CrCu2O4 (#141) / r²SCAN / net magnetic moment μ: 0.0 Bohr magnetons per atom
AgHgKSe2 (#36) / r²SCAN+rVV10 / net magnetic moment μ: 0.0 Bohr magnetons per atom
CoF6Fe (#13) / r²SCAN+U / net magnetic moment μ: 0.0 Bohr magnetons per atom
GdLiO2 (#62) / HSE / net magnetic moment μ: 0.0 Bohr magnetons per atom
CaLaMnO4 (#39) / r²SCAN+U+rVV10 (remark: the magnetic order is undecided) / net magnetic moment μ: 0.6 Bohr magnetons per atom
β-Li3O4Ta (#15) / HSE / net magnetic moment μ: 0.0 Bohr magnetons per atom
Sm5CuBi3 (Pnma) / r²SCAN (remark: 4f moments left out; the magnetic order is undecided) / net magnetic moment μ: 0.1 Bohr magnetons per atom
Rb3NiO2(O2)2 (C2/c) / r²SCAN+U / net magnetic moment μ: 0.0 Bohr magnetons per atom
BaO4Rh2 (#11) / r²SCAN / net magnetic moment μ: 0.0 Bohr magnetons per atom
As2BaO6 (#227) / r²SCAN / net magnetic moment μ: 0.0 Bohr magnetons per atom
La2MoO6 (#68) / GGA-PBE / net magnetic moment μ: 0.0 Bohr magnetons per atom
Nb3RbS6 (#189) / r²SCAN+rVV10 / net magnetic moment μ: 0.1 Bohr magnetons per atom
Pb2RbSe6Tl (#1) / r²SCAN / net magnetic moment μ: 0.0 Bohr magnetons per atom
EuLiP (#194) / r²SCAN+rVV10 / net magnetic moment μ: 2.3 Bohr magnetons per atom
Co4O5 (C2/m) / r²SCAN+U / net magnetic moment μ: 0.0 Bohr magnetons per atom
PbSnF8 (Cmmm) / optB86b-vdW / net magnetic moment μ: 0.0 Bohr magnetons per atom
Ba2CO6Si (#1) / r²SCAN / net magnetic moment μ: 0.0 Bohr magnetons per atom
LiMgNiIn (F-43m) / r²SCAN / net magnetic moment μ: 0.0 Bohr magnetons per atom
Ag3RbTe2 (#12) / r²SCAN / net magnetic moment μ: 0.0 Bohr magnetons per atom
Ba2NaO6Rh (#225) / GGA-PBEsol / net magnetic moment μ: 0.0 Bohr magnetons per atom
Mn3NiPd2 (P4/mmm) / GGA-PBE / net magnetic moment μ: 0.0 Bohr magnetons per atom
Be17Mn2 (#166) / r²SCAN / net magnetic moment μ: 0.3 Bohr magnetons per atom
Ga2SnTe3 (#160) / r²SCAN+rVV10 / net magnetic moment μ: 0.0 Bohr magnetons per atom
Mg3Ni6SiB2 (R-3m) / r²SCAN / net magnetic moment μ: 0.0 Bohr magnetons per atom